First-principles data

- CdSiAsP (I212121): vdW-DF2 atomic volume 25.0 Å3/atom